Relaxed structures from a DFT study of interstitial H near the interface of nitrided SiO2 on Si(110)

They can include metastable forms and reference structures, such as a clean host or a free molecule. Learned potentials proposed many of the starting structures, and made any amorphous part.

A periodic cell (H5N8O68Si155, charge -1), relaxed in HSE06:
236
Lattice="10.8886 0 0 0 11.5491 0 -0.726 -0.4287 31.4864" pbc="T T T"
Si 1.333 7.777 0.558
Si 2.545 5.651 0.702
Si 7.742 1.767 0.881
Si 6.691 7.494 0.947
Si 2.821 9.532 0.902
Si 6.543 11.327 0.946
Si 7.975 5.514 0.956
Si 1.266 11.352 1.004
Si 2.368 1.896 1.085
Si 1.089 3.863 1.101
Si 7.977 9.452 1.058
Si 6.51 3.703 1.178
Si 10.792 7.616 2.618
Si 9.326 1.778 2.706
Si 3.838 5.715 2.742
Si 9.361 5.716 2.833
Si 10.612 3.751 2.942
Si 5.315 7.538 2.863
Si 3.973 9.472 2.912
Si 9.374 9.496 2.921
Si 5.226 11.427 2.888
Si 10.741 11.419 2.893
Si 3.805 1.778 2.956
Si 5.115 3.743 2.996
Si 7.986 1.807 4.681
Si 2.501 5.672 4.688
Si 1.145 7.586 4.663
Si 1.156 3.729 4.799
Si 6.623 3.746 4.791
Si 7.99 5.683 4.767
Si 6.624 7.578 4.802
Si 2.52 9.487 4.761
Si 7.986 9.498 4.815
Si 1.167 11.422 4.83
Si 6.635 11.437 4.767
Si 2.5 1.798 4.875
Si 9.332 1.809 6.638
Si 3.869 5.657 6.626
Si 10.695 7.588 6.635
Si 3.906 1.811 6.744
Si 5.26 3.745 6.703
Si 10.697 3.732 6.713
Si 9.341 5.659 6.695
Si 5.237 7.576 6.69
Si 3.885 9.503 6.683
Si 9.33 9.505 6.732
Si 5.252 11.427 6.688
Si 10.683 11.427 6.722
Si 1.166 -0.115 8.633
Si 7.966 1.794 8.568
Si 1.176 3.733 8.62
Si 6.625 3.729 8.607
Si 2.529 5.657 8.575
Si 7.975 5.661 8.621
Si 1.167 7.577 8.575
Si 6.612 7.584 8.603
Si 2.517 9.506 8.598
Si 7.96 9.51 8.638
Si 6.597 11.426 8.621
Si 2.53 1.807 8.652
Si -0.209 -0.119 10.538
Si 9.33 1.81 10.49
Si -0.189 3.733 10.524
Si 5.271 3.726 10.517
Si 3.945 5.658 10.45
Si 9.342 5.659 10.544
Si -0.185 7.58 10.52
Si 5.263 7.592 10.517
Si 3.876 9.5 10.524
Si 9.33 9.499 10.55
Si 5.236 -0.124 10.559
Si 3.89 1.81 10.574
H 1.319 5.665 10.736
Si 2.314 5.664 12.117
Si 7.957 1.793 12.407
Si 1.137 3.668 12.449
Si 6.613 3.721 12.432
Si 7.951 5.667 12.45
Si 6.605 7.598 12.442
Si 1.164 -0.118 12.452
Si 6.603 -0.121 12.49
Si 2.533 1.783 12.506
Si 1.13 7.646 12.47
Si 2.528 9.526 12.459
Si 7.97 9.511 12.482
Si 3.831 5.669 14.142
Si 9.279 1.773 14.344
Si -0.28 3.706 14.302
Si 5.194 3.755 14.298
Si 5.228 7.571 14.339
Si -0.213 -0.114 14.361
Si 3.9 1.788 14.436
Si 9.313 5.667 14.378
Si -0.22 7.607 14.395
Si 3.925 9.536 14.352
Si 9.32 9.528 14.419
Si 5.295 -0.118 14.467
Si 1.125 3.748 16.138
Si 2.518 5.628 16.078
Si 6.571 3.703 16.175
Si 1.281 7.604 16.204
Si 6.673 7.636 16.203
Si 2.539 9.572 16.235
Si 1.082 -0.125 16.317
Si 2.418 1.819 16.292
Si 7.932 1.796 16.275
Si 7.906 5.648 16.283
Si 8.061 9.523 16.414
Si 6.608 -0.16 16.473
Si 3.913 5.643 17.92
Si 5.205 7.568 17.977
Si 5.215 3.72 18.06
Si -0.165 3.786 18.052
Si 9.43 5.715 18.056
Si 0.006 7.51 18.128
Si 3.734 1.789 18.224
Si 9.319 1.885 18.159
Si 3.782 9.39 18.216
Si -0.264 -0.053 18.291
Si 5.069 -0.094 18.333
Si 9.484 9.389 18.356
O 0.913 3.977 19.302
O 6.309 4.012 19.296
H 8.466 1.953 19.379
O 3.196 5.828 19.4
O 2.747 8.918 19.431
O 5.912 7.477 19.459
O 0.691 0.263 19.598
O 9.065 5.938 19.68
N 0.648 7.1 19.75
O 8.628 9.048 19.734
O 5.602 0.399 19.872
N 3.142 1.424 19.888
Si 1.85 8.079 20.51
Si 1.642 1.062 20.619
Si 10.276 6.35 20.712
Si 4.595 1.294 20.824
Si 1.032 3.925 20.916
Si 5.979 4.043 20.884
Si 3.436 5.69 20.994
Si 5.902 7.141 21.028
O 4.939 2.847 21.111
Si 8.533 8.47 21.247
O 0.892 2.355 21.282
N 5.176 5.553 21.304
O 2.494 4.443 21.429
O 1.102 9.238 21.376
O 7.413 7.332 21.489
N -0.235 4.9 21.592
O 7.312 3.571 21.693
N 2.825 7.172 21.664
O 9.821 7.58 21.679
O 1.98 0.118 21.876
O 5.145 8.298 21.881
O 8.282 9.773 22.151
O 4.653 0.67 22.31
O 8.233 0.921 22.313
Si 1.705 10.223 22.494
Si 7.792 2.438 22.772
Si 3.8 8.13 22.756
O 3.078 9.547 23.024
Si 9.993 4.52 23.148
Si 8.038 11.035 23.101
O 9.159 3.117 23.342
O 8.97 5.668 23.645
Si 5.507 0.765 23.678
O 6.474 2.111 23.723
O 0.677 10.41 23.693
O 6.535 11.056 23.715
O 0.451 4.476 24.061
O 4.217 7.58 24.229
O 9.059 10.864 24.334
O 6.731 6.839 24.525
O 4.424 0.672 24.892
Si -0.345 10.607 24.893
Si 8.14 6.151 24.951
Si 5.308 6.993 25.275
Si 0.901 5.167 25.44
O 0.768 6.801 25.424
O 4.776 5.546 25.7
O 9.025 7.278 25.693
O 0.042 0.379 25.75
O 2.369 4.618 25.848
H 7.859 5.014 25.837
O -0.233 9.285 25.829
Si -0.391 7.71 26.16
Si 4.145 -0.062 26.308
O 5.006 10.146 26.329
O -0.253 4.722 26.486
Si 3.803 4.697 26.631
O 5.529 7.751 26.701
O 2.628 11.039 26.716
O 4.648 3.327 26.855
Si -0.433 0.772 27.243
O 8.973 0.125 27.396
Si 5.622 9.176 27.448
O 4.697 0.852 27.506
O -0.454 2.351 27.502
O 7.148 9.649 27.691
O -0.293 7.468 27.757
Si -0.2 3.9 27.857
Si 4.843 2.324 28.112
O 3.537 5.336 28.098
Si 1.908 10.714 28.148
O 0.627 0.126 28.288
O 1.491 9.175 28.408
Si 8.204 10.65 28.381
O 1.25 4.14 28.502
O 9.589 4.512 28.87
O 4.797 9.199 28.869
O 6.202 2.288 28.986
Si 0.678 7.877 28.978
O 3.643 2.73 29.093
Si 2.294 5.204 29.138
O 9.345 9.731 29.053
O 1.722 6.694 29.258
O 2.967 11.033 29.346
O 7.438 -0.001 29.478
O 8.594 2.383 29.826
Si 7.247 1.525 29.996
Si 3.995 9.983 30.061
Si 9.126 3.838 30.264
H 2.723 0.985 30.528
N -0.108 8.026 30.517
Si 3.437 3.115 30.649
Si 9.677 9.345 30.58
N 2.639 4.652 30.723
O 8.072 4.799 31.02
O 4.984 10.846 30.994
O 3.11 9.049 31.052
N 2.64 1.736 31.205
O -0.497 3.537 31.192
H 5.101 7.11 31.219
O 4.882 3.368 31.3
O 8.286 8.946 31.268
O -0.549 10.661 31.265

A periodic cell (H5N8O68Si155, net moment 1 μB), relaxed in HSE06:
236
Lattice="10.8886 0 0 0 11.5491 0 -0.726 -0.4287 31.4864" pbc="T T T"
Si 1.336 7.777 0.548
Si 2.545 5.65 0.693
Si 7.745 1.767 0.874
Si 7.973 5.515 0.947
Si 6.688 7.494 0.94
Si 2.821 9.534 0.895
Si 6.546 11.328 0.938
Si 1.264 11.351 0.996
Si 2.364 1.895 1.075
Si 1.089 3.865 1.096
Si 7.975 9.45 1.051
Si 6.511 3.701 1.173
Si 10.793 7.616 2.611
Si 9.326 1.778 2.698
Si 3.839 5.715 2.736
Si 9.362 5.716 2.825
Si 3.804 1.777 2.947
Si 10.611 3.75 2.937
Si 5.312 7.539 2.856
Si 3.973 9.474 2.906
Si 9.374 9.496 2.914
Si 5.227 11.428 2.881
Si 10.74 11.419 2.885
Si 5.113 3.742 2.99
Si 7.988 1.808 4.673
Si 2.496 5.672 4.679
Si 1.145 7.588 4.657
Si 1.156 3.728 4.794
Si 6.625 3.746 4.78
Si 7.989 5.684 4.755
Si 6.625 7.579 4.792
Si 2.52 9.489 4.754
Si 7.986 9.498 4.807
Si 1.165 11.422 4.822
Si 6.637 11.438 4.76
Si 2.5 1.797 4.867
Si 9.332 1.812 6.632
Si 3.879 5.657 6.607
Si 10.693 7.585 6.63
Si 3.907 1.812 6.736
Si 5.263 3.744 6.693
Si 10.695 3.737 6.707
Si 9.339 5.66 6.684
Si 5.24 7.579 6.681
Si 3.885 9.505 6.675
Si 9.329 9.503 6.726
Si 5.254 11.428 6.681
Si 10.68 11.427 6.715
Si 1.165 -0.114 8.621
Si 2.532 1.807 8.644
Si 7.963 1.799 8.56
Si 1.178 3.734 8.615
Si 6.622 3.736 8.601
Si 2.544 5.659 8.552
Si 7.981 5.663 8.613
Si 1.169 7.58 8.57
Si 6.609 7.58 8.598
Si 2.52 9.51 8.591
Si 7.957 9.508 8.631
Si 6.598 11.428 8.616
Si -0.204 -0.118 10.53
Si 9.323 1.801 10.486
Si -0.198 3.717 10.52
Si 5.263 3.721 10.511
Si 3.935 5.658 10.454
Si 9.346 5.66 10.54
Si -0.195 7.599 10.515
Si 5.255 7.599 10.512
Si 3.873 9.507 10.516
Si 9.321 9.511 10.546
Si 5.239 -0.122 10.553
Si 3.887 1.806 10.566
H 1.522 5.676 10.902
Si 2.42 5.66 12.287
Si 7.957 1.791 12.406
Si 1.135 3.673 12.449
Si 6.618 3.723 12.417
Si 7.958 5.667 12.448
Si 6.609 7.597 12.427
Si 2.529 9.527 12.449
Si 1.152 -0.117 12.453
Si 6.598 -0.12 12.486
Si 2.534 1.78 12.497
Si 1.129 7.638 12.467
Si 7.968 9.514 12.481
Si 9.275 1.771 14.344
Si -0.287 3.709 14.303
Si 5.214 3.715 14.29
Si 3.903 5.664 14.26
Si 5.248 7.607 14.332
Si -0.216 -0.115 14.364
Si 3.884 1.775 14.437
Si 9.306 5.666 14.382
Si -0.225 7.601 14.396
Si 3.911 9.545 14.352
Si 9.317 9.527 14.417
Si 5.295 -0.119 14.466
Si 1.11 3.734 16.143
Si 2.486 5.626 16.113
Si 6.569 3.704 16.186
Si 1.268 7.614 16.21
Si 6.673 7.633 16.213
Si 2.537 9.573 16.244
Si 1.074 -0.129 16.322
Si 2.414 1.813 16.299
Si 7.927 1.794 16.277
Si 7.905 5.647 16.288
Si 8.061 9.522 16.415
Si 6.602 -0.164 16.474
Si 3.916 5.641 17.936
Si 5.204 7.569 17.987
Si 5.21 3.713 18.071
Si -0.175 3.782 18.064
Si 9.425 5.715 18.065
Si -0.001 7.511 18.14
Si 3.729 1.784 18.232
Si 9.308 1.883 18.166
Si 3.779 9.388 18.227
Si -0.272 -0.054 18.299
Si 5.066 -0.096 18.34
Si 9.476 9.387 18.367
O 0.91 3.975 19.301
O 6.308 4.012 19.295
H 8.448 1.949 19.38
O 3.19 5.829 19.403
O 2.737 8.911 19.428
O 5.919 7.471 19.459
O 0.688 0.265 19.594
O 9.059 5.939 19.682
O 8.618 9.045 19.737
N 0.644 7.098 19.752
O 5.601 0.401 19.869
N 3.139 1.418 19.888
Si 1.845 8.077 20.518
Si 1.639 1.059 20.623
Si 10.27 6.348 20.72
Si 4.593 1.292 20.829
Si 1.027 3.924 20.921
Si 5.978 4.042 20.889
Si 3.432 5.689 21.002
Si 5.9 7.141 21.033
O 4.932 2.849 21.098
O 0.887 2.353 21.278
N 5.173 5.553 21.301
Si 8.528 8.472 21.258
O 2.491 4.44 21.427
O 1.099 9.24 21.374
O 7.411 7.331 21.493
N -0.241 4.897 21.592
O 7.309 3.565 21.692
N 2.821 7.171 21.667
O 9.818 7.583 21.68
O 1.98 0.115 21.874
O 5.135 8.301 21.872
O 8.278 9.777 22.152
O 4.652 0.67 22.311
O 8.232 0.92 22.318
Si 1.7 10.222 22.5
Si 7.79 2.436 22.779
Si 3.798 8.131 22.761
O 3.072 9.546 23.025
Si 8.036 11.036 23.11
Si 9.991 4.52 23.155
O 9.157 3.118 23.344
O 8.969 5.67 23.644
Si 5.504 0.765 23.685
O 6.47 2.112 23.724
O 0.666 10.414 23.69
O 6.531 11.056 23.717
O 0.455 4.477 24.056
O 4.221 7.579 24.227
O 9.054 10.859 24.341
O 6.733 6.841 24.523
O 4.418 0.673 24.891
Si -0.347 10.608 24.899
Si 8.142 6.154 24.954
Si 5.311 6.991 25.276
Si 0.905 5.168 25.437
O 0.772 6.801 25.417
O 4.778 5.544 25.694
O 9.029 7.282 25.69
O 0.041 0.382 25.751
O 2.371 4.616 25.844
H 7.861 5.017 25.838
O -0.226 9.286 25.831
Si -0.386 7.709 26.158
Si 4.142 -0.063 26.309
O 4.997 10.141 26.324
O -0.252 4.724 26.48
Si 3.806 4.695 26.627
O 5.53 7.75 26.701
O 2.623 11.044 26.717
O 4.651 3.325 26.85
Si -0.435 0.776 27.243
O 8.972 0.129 27.395
Si 5.62 9.177 27.444
O 4.703 0.848 27.505
O -0.455 2.355 27.502
O 7.144 9.655 27.684
O -0.285 7.463 27.753
Si -0.201 3.904 27.852
Si 4.846 2.322 28.107
O 3.539 5.335 28.093
Si 1.905 10.718 28.148
O 0.623 0.129 28.291
O 1.49 9.178 28.41
Si 8.203 10.65 28.375
O 1.248 4.146 28.501
O 9.588 4.516 28.866
O 4.797 9.202 28.867
O 6.204 2.289 28.985
Si 0.683 7.876 28.974
O 9.341 9.727 29.047
O 3.645 2.728 29.089
Si 2.297 5.207 29.133
O 1.731 6.699 29.264
O 2.965 11.036 29.346
O 7.441 -0.002 29.479
O 8.598 2.384 29.826
Si 7.251 1.525 29.987
Si 3.995 9.987 30.056
Si 9.124 3.843 30.257
H 2.722 0.983 30.523
N -0.107 8.025 30.514
Si 3.437 3.113 30.642
Si 9.675 9.341 30.573
N 2.64 4.651 30.719
O 8.067 4.801 31.014
O 4.984 10.849 30.991
O 3.114 9.052 31.052
N 2.639 1.734 31.2
O -0.503 3.548 31.194
H 5.093 7.109 31.216
O 4.879 3.364 31.3
O 8.288 8.938 31.268
O -0.555 10.657 31.263

A periodic cell (H9N16O136Si310, charge +1), relaxed in HSE06:
471
Lattice="10.8886 11.5491 0 -10.8886 11.5491 0 -0.726 -0.4287 31.4864" pbc="T T T"
Si 1.337 7.776 0.526
Si 1.336 19.326 0.541
Si 2.547 5.649 0.683
Si 2.545 17.2 0.689
Si -2.922 5.514 0.942
Si -4.205 7.494 0.937
Si 6.686 7.494 0.933
Si -8.069 9.535 0.89
Si 2.819 9.535 0.884
Si -4.343 11.329 0.932
Si 6.548 11.329 0.93
Si -3.143 13.315 0.868
Si 7.745 13.317 0.868
Si -2.918 17.064 0.942
Si -2.917 9.45 1.044
Si 7.973 9.45 1.045
Si -9.627 11.352 0.99
Si 1.262 11.351 0.985
Si 1.09 3.867 1.087
Si -8.528 13.444 1.067
Si 2.358 13.444 1.067
Si 1.088 15.416 1.09
Si -4.376 15.248 1.167
Si 6.509 15.247 1.171
Si -0.106 7.617 2.568
Si -0.096 19.166 2.604
Si -1.563 1.779 2.692
Si 3.847 5.71 2.725
Si -1.563 13.327 2.691
Si 3.837 17.263 2.738
Si -1.53 5.715 2.818
Si 5.311 7.541 2.85
Si -1.526 17.266 2.817
Si -0.28 3.751 2.927
Si -5.581 7.541 2.854
Si -6.92 9.474 2.904
Si -1.517 9.497 2.909
Si 3.976 9.478 2.892
Si -5.663 11.426 2.876
Si -0.151 11.421 2.876
Si 5.227 11.433 2.872
Si 10.739 11.422 2.88
Si -7.088 13.322 2.941
Si 3.799 13.325 2.941
Si -0.28 15.3 2.931
Si -1.514 21.046 2.909
Si -5.776 15.285 2.983
Si 5.108 15.291 2.986
Si 1.159 7.589 4.584
Si -2.909 5.684 4.747
Si 2.499 5.664 4.665
Si 2.52 9.498 4.735
Si 6.641 11.443 4.747
Si -2.901 13.353 4.666
Si 7.986 13.362 4.666
Si -2.9 17.231 4.745
Si 2.493 17.222 4.682
Si 1.141 19.138 4.651
Si 1.156 3.723 4.78
Si -4.271 7.58 4.792
Si 6.628 7.58 4.781
Si -8.374 9.49 4.752
Si -2.91 9.498 4.803
Si 7.986 9.502 4.801
Si -9.73 11.421 4.82
Si -4.258 11.44 4.758
Si 1.161 11.427 4.813
Si -4.259 15.291 4.768
Si 1.153 15.278 4.786
Si 6.617 15.293 4.779
Si -8.39 13.34 4.862
Si 2.498 13.348 4.862
Si -0.222 7.587 6.511
Si -1.568 1.807 6.629
Si 3.908 5.645 6.582
Si 3.912 9.519 6.639
Si -1.568 13.366 6.629
Si 3.871 17.207 6.619
Si -0.204 19.136 6.617
Si -0.203 3.728 6.685
Si -1.556 5.649 6.676
Si -5.659 7.582 6.68
Si 5.25 7.581 6.676
Si -7.011 9.508 6.674
Si -1.564 9.513 6.723
Si -5.635 11.426 6.683
Si -0.216 11.435 6.703
Si 5.272 11.445 6.673
Si 10.673 11.426 6.713
Si -6.987 13.359 6.734
Si 3.901 13.362 6.734
Si -5.611 15.275 6.684
Si -0.202 15.286 6.694
Si 5.257 15.295 6.695
Si -1.557 17.21 6.676
Si -1.567 21.052 6.723
Si 1.385 7.586 8.227
Si 2.577 5.598 8.531
Si 1.153 3.723 8.594
Si -2.928 5.672 8.601
Si -4.306 7.579 8.608
Si 6.604 7.579 8.601
Si -8.374 9.51 8.591
Si -2.941 9.495 8.632
Si 7.961 9.504 8.637
Si 2.571 9.571 8.572
Si -9.731 11.435 8.62
Si -4.288 11.432 8.62
Si 1.148 11.447 8.613
Si 6.604 11.429 8.619
Si -8.36 13.354 8.645
Si -2.925 13.357 8.568
Si 2.528 13.361 8.645
Si 7.963 13.358 8.567
Si -4.278 15.29 8.609
Si 1.163 15.283 8.601
Si 6.607 15.287 8.609
Si -2.915 17.212 8.605
Si 2.518 17.21 8.554
Si 1.155 19.134 8.556
H 0.335 7.572 9.43
Si -1.564 1.802 10.495
Si -0.191 3.723 10.52
Si 3.884 5.665 10.492
Si -5.668 7.585 10.519
Si 5.244 7.584 10.513
Si -7.023 9.51 10.518
Si 3.884 9.503 10.525
Si -11.09 11.431 10.536
Si -0.195 11.442 10.544
Si -1.563 13.361 10.495
Si -5.649 15.282 10.515
Si -0.197 15.283 10.512
Si 5.233 15.288 10.515
Si -1.557 17.212 10.532
Si 3.865 17.208 10.487
Si -0.195 19.137 10.504
Si -1.626 5.599 10.566
Si -1.631 9.574 10.588
Si -5.654 11.427 10.554
Si 5.241 11.433 10.554
Si -7.007 13.357 10.567
Si 3.882 13.356 10.567
Si -1.563 21.057 10.554
Si -0.426 7.588 10.837
Si 1.157 3.716 12.438
Si 2.517 5.646 12.41
Si -4.311 7.594 12.437
Si 6.602 7.594 12.431
Si -8.369 9.515 12.448
Si 2.527 9.534 12.449
Si -2.936 13.35 12.412
Si 7.952 13.347 12.412
Si -4.282 15.28 12.419
Si 1.156 15.276 12.43
Si 6.58 15.258 12.431
Si 2.51 17.214 12.411
Si 1.151 19.14 12.442
Si -2.979 5.652 12.494
Si 1.189 7.59 12.523
Si -2.968 9.526 12.525
Si 7.967 9.51 12.483
Si -9.733 11.432 12.458
Si 1.156 11.443 12.466
Si 6.6 11.429 12.487
Si -4.314 11.452 12.5
Si -8.361 13.341 12.495
Si 2.528 13.353 12.495
Si -2.932 17.217 12.451
Si -1.608 1.776 14.344
Si -0.277 3.715 14.295
Si 3.919 5.662 14.299
Si 5.256 7.609 14.348
Si -1.608 13.333 14.344
Si -5.665 15.261 14.31
Si -0.274 15.269 14.289
Si 5.208 15.258 14.323
Si 3.907 17.21 14.3
Si -1.588 5.658 14.399
Si -5.646 7.609 14.36
Si -0.228 7.592 14.421
Si -6.987 9.545 14.356
Si -1.57 9.527 14.428
Si 3.913 9.543 14.356
Si -11.107 11.432 14.364
Si -0.221 11.438 14.37
Si -7.016 13.335 14.443
Si 3.873 13.324 14.443
Si -1.581 17.216 14.384
Si -0.213 19.142 14.377
Si -1.564 21.068 14.414
Si -5.612 11.437 14.477
Si 5.292 11.434 14.465
Si 1.107 3.736 16.148
Si 2.489 5.624 16.139
Si 1.108 15.283 16.144
Si 2.484 17.176 16.142
Si -4.211 7.636 16.228
Si 1.275 7.613 16.229
Si 6.681 7.636 16.224
Si -8.355 9.575 16.249
Si 2.538 9.577 16.247
Si -4.308 15.248 16.199
Si 6.577 15.243 16.202
Si 1.266 19.163 16.207
Si -2.987 5.645 16.305
Si -9.819 11.42 16.325
Si 1.069 11.42 16.329
Si -2.95 13.344 16.282
Si 7.938 13.342 16.282
Si -8.481 13.363 16.308
Si 2.408 13.361 16.307
Si -2.979 17.196 16.292
Si -2.826 9.524 16.428
Si 8.07 9.522 16.416
Si -4.285 11.39 16.475
Si 6.607 11.385 16.471
Si 3.92 5.641 17.953
Si -5.683 7.569 17.999
Si 5.208 7.57 17.995
Si 3.917 17.19 17.954
Si -0.177 3.781 18.073
Si -1.461 5.715 18.076
Si -5.673 15.263 18.081
Si -0.175 15.33 18.069
Si 5.213 15.263 18.083
Si -1.459 17.264 18.068
Si 0 19.062 18.141
Si -1.578 1.88 18.177
Si -0.001 7.513 18.152
Si -7.108 9.389 18.232
Si 3.783 9.389 18.232
Si -7.158 13.335 18.236
Si 3.731 13.333 18.236
Si -1.577 13.431 18.177
Si -0.271 -0.056 18.306
Si -5.822 11.455 18.343
Si -0.272 11.494 18.31
Si 5.069 11.455 18.341
Si -1.412 9.39 18.38
Si -1.411 20.938 18.373
O 0.916 3.977 19.301
O 0.917 15.526 19.299
O -4.575 15.565 19.302
O 6.312 15.565 19.304
H -2.447 1.947 19.384
O 3.193 5.83 19.415
O -8.147 8.909 19.43
O 2.74 8.907 19.426
H -2.446 13.496 19.384
O 3.194 17.378 19.418
O -4.971 7.473 19.47
O 5.918 7.475 19.467
O -10.191 11.81 19.593
O 0.699 11.809 19.595
O -1.829 5.944 19.689
O -2.271 9.043 19.744
O -1.828 17.491 19.682
O -2.272 20.592 19.738
N 0.645 7.099 19.759
N 0.647 18.649 19.751
O -5.284 11.956 19.869
O 5.607 11.956 19.866
N -7.746 12.967 19.89
N 3.144 12.965 19.889
Si 1.849 8.078 20.525
Si 1.847 19.626 20.523
Si -9.246 12.608 20.626
Si 1.644 12.608 20.626
Si -0.617 6.349 20.729
Si -0.616 17.898 20.721
Si -6.292 12.845 20.833
Si 4.598 12.843 20.831
Si 1.03 3.925 20.924
Si 1.03 15.474 20.922
Si -4.907 15.593 20.897
Si 5.981 15.592 20.899
Si 3.434 5.69 21.015
Si -4.988 7.142 21.046
Si 5.902 7.143 21.043
Si 3.434 17.238 21.016
O -5.956 14.402 21.099
O 4.933 14.399 21.101
O 0.887 2.352 21.274
N -5.713 5.553 21.313
Si -2.36 8.472 21.267
O 0.887 13.901 21.273
N -5.713 17.104 21.309
Si -2.359 20.022 21.261
O 2.492 4.439 21.434
O 1.104 9.245 21.374
O 2.492 15.987 21.434
O 1.102 20.792 21.374
O -3.476 7.331 21.501
O -3.475 18.88 21.497
N -0.24 4.895 21.593
N -0.24 16.446 21.589
O -3.576 3.564 21.698
N 2.823 7.173 21.674
O -1.067 7.585 21.686
O -3.577 15.114 21.697
N 2.821 18.721 21.675
O -1.066 19.133 21.679
O -5.752 8.302 21.881
O 5.137 8.303 21.878
O -8.904 11.665 21.876
O 1.987 11.667 21.877
O -2.61 9.78 22.156
O 8.281 9.778 22.152
O -6.232 12.221 22.312
O 4.658 12.217 22.31
O -2.656 12.47 22.321
O 8.233 12.468 22.319
Si -9.188 10.224 22.503
Si 1.703 10.225 22.503
Si -3.095 2.434 22.784
Si -7.091 8.133 22.77
Si 3.8 8.134 22.769
Si -3.095 13.986 22.785
O -7.816 9.548 23.031
O 3.074 9.549 23.031
Si -2.852 11.038 23.116
Si 8.037 11.035 23.114
Si -0.896 4.516 23.157
Si -0.895 16.069 23.155
O -1.727 3.113 23.347
O -1.727 14.667 23.346
O -1.919 5.666 23.644
O -1.917 17.221 23.642
O -10.223 10.416 23.69
O 0.665 10.418 23.689
O -4.358 11.058 23.721
O 6.532 11.054 23.719
Si -5.383 12.317 23.689
Si 5.507 12.313 23.687
O -4.417 13.663 23.728
O 6.472 13.66 23.727
O 0.459 4.476 24.055
O 0.46 16.029 24.053
O -6.669 7.579 24.234
O 4.222 7.579 24.233
O -1.834 10.861 24.346
O 9.055 10.858 24.345
O -4.154 6.842 24.524
O -4.152 18.392 24.523
Si -0.346 10.611 24.901
O -6.472 12.224 24.892
O 4.419 12.223 24.891
Si -0.346 22.158 24.902
Si -2.745 6.155 24.953
Si -2.744 17.704 24.952
Si -5.575 6.99 25.279
Si 5.315 6.99 25.278
Si 0.909 5.17 25.433
O 0.777 6.803 25.409
Si 0.909 16.719 25.434
O 0.776 18.352 25.415
O -6.105 5.541 25.696
O 4.785 5.541 25.694
O -1.855 7.285 25.684
O -1.856 18.831 25.689
O 0.041 0.384 25.752
O 2.375 4.618 25.842
H -3.026 5.02 25.841
O -0.221 9.288 25.83
O 0.043 11.934 25.752
O 2.374 16.166 25.844
H -3.025 16.567 25.836
O -0.223 20.837 25.833
Si -0.381 7.71 26.15
Si -0.381 19.259 26.155
O -5.901 10.137 26.32
O 4.992 10.138 26.321
Si -6.748 11.486 26.308
Si 4.143 11.486 26.307
O -0.248 4.728 26.477
O -0.249 16.274 26.476
Si 3.81 4.693 26.623
Si 3.808 16.243 26.625
O -5.357 7.747 26.705
O 5.534 7.747 26.704
O -8.268 11.051 26.719
O 2.623 11.05 26.716
O -6.238 14.87 26.847
O 4.65 14.871 26.849
Si -0.436 0.779 27.243
Si -0.435 12.328 27.243
Si -5.272 9.177 27.441
Si 5.62 9.176 27.441
O -1.918 11.682 27.395
O 8.97 11.683 27.396
O -0.456 2.358 27.502
O -6.18 12.392 27.506
O 4.707 12.393 27.505
O -0.454 13.906 27.505
O -0.278 7.46 27.746
O -3.75 9.661 27.68
O 7.142 9.659 27.683
Si -0.201 3.908 27.848
Si -0.201 15.457 27.849
O -0.279 19.01 27.752
O 3.543 5.333 28.091
Si -8.986 10.723 28.149
Si 1.904 10.722 28.145
Si -6.041 13.868 28.103
Si 4.846 13.869 28.104
O 3.541 16.883 28.093
O -10.27 11.681 28.294
O 0.62 11.678 28.293
O -9.397 9.182 28.413
O 1.495 9.18 28.406
Si -2.689 10.652 28.369
Si 8.202 10.652 28.372
O 1.246 4.149 28.502
O 1.246 15.7 28.504
O -1.303 4.521 28.861
O -6.093 9.204 28.867
O 4.797 9.203 28.865
O -1.304 16.07 28.86
Si 0.689 7.877 28.963
O -1.554 9.724 29.041
O -4.683 13.84 28.983
O 6.204 13.84 28.985
Si 0.687 19.426 28.971
O -1.549 21.275 29.044
Si 2.299 5.208 29.127
O -7.242 14.274 29.085
O 3.645 14.275 29.087
Si 2.298 16.758 29.131
O 1.737 6.701 29.266
O -7.927 11.04 29.349
O 2.963 11.039 29.347
O 1.736 18.251 29.27
O -3.445 11.546 29.481
O 7.443 11.546 29.482
O -2.289 2.386 29.827
O -2.289 13.935 29.828
Si 3.995 9.989 30.05
Si -3.635 13.075 29.981
Si 7.253 13.075 29.982
Si -6.895 9.99 30.052
Si -1.766 3.848 30.251
Si -1.766 15.397 30.251
N -0.106 8.026 30.502
H -8.165 12.532 30.521
H 2.721 12.531 30.52
N -0.107 19.574 30.511
Si -1.215 9.339 30.564
Si -7.45 14.661 30.637
Si 3.436 14.661 30.638
Si -1.215 20.889 30.568
N 2.642 4.65 30.715
N 2.64 16.199 30.719
O -2.825 4.804 31.012
O 3.116 9.053 31.049
O -5.907 10.852 30.99
O 4.983 10.851 30.988
O -2.825 16.353 31.01
O -7.772 9.054 31.054
O -0.504 3.557 31.19
H -5.803 7.109 31.217
H 5.088 7.109 31.213
N -8.248 13.283 31.199
N 2.638 13.282 31.198
O -0.504 15.108 31.191
O -2.597 8.931 31.27
O -0.559 10.655 31.258
O -6.009 14.914 31.297
O 4.877 14.912 31.301
O -2.6 20.483 31.266
O -0.56 22.205 31.263
